HgZn₂S₂Te (100) surface [Imm2], 8.0 Å thick layer; DFT (r2SCAN); EA: 3.8 eV
fergusonite GdTaO₄ (010) surface [C2/c], 16.5 Å thick layer; DFT (r2SCAN); EA: 3.4 eV
SrScIn (100) surface [P4/nmm], 12.3 Å thick layer; DFT (LDA); EA: 2.7 eV
BaSr₂RhO₅ (100) surface [Immm], 7.6 Å thick layer; DFT (r2SCAN); EA: 2.8 eV
AlSCl, sheet; DFT (r2SCAN) (remark: doubtful); EA: 4.1 eV
YBiO4 [P2/c], (001) surface, 10.9 Å film; DFT-PBEsol; EA: 6.3 eV
CuHgSI [Pna21], (010) surface, 4.2 Å film; HISS; EA: 3.3 eV
CdHg2SSe2 [Cmc21], (100) surface, 6.4 Å film; DFT-PBEsol; EA: 4.3 eV
Cs3AuGe4 [Pmmn], (100) surface, 10.7 Å film; r2SCAN+D3(BJ)-ATM; EA: 2.2 eV
CsKAgSb [Ama2], (110) surface, 12.8 Å film; DFT-PBEsol; EA: 2.7 eV
InGaAlP₃ (110) surface [Cmc2₁], 11.6 Å thick layer; r2SCAN+D3(BJ); EA: 3.7 eV
Sn2BiSbTe5 [Cm], (010) surface, 6.2 Å film; DFT (r2SCAN); EA: 3.6 eV
Mn2ZrWO8 [Cmmm], (010) surface, 10.5 Å film; r2SCAN+rVV10 (remark: not the ground state); EA: 5.7 eV
LaCu2F6 [C2/m], (010) surface, 8.1 Å film; DFT (r2SCAN); EA: 4.6 eV
ordered Cd₀.₆Zn₀.₄Se₀.₂Te₀.₈ (100) surface [I4̄m2], 4.4 Å thick layer; DFT (r2SCAN); EA: 3.5 eV
Rb₂TiCl₄Br₂ (100) surface [I4/mmm], 10.7 Å thick layer; r2SCAN+D3(BJ); EA: 4.9 eV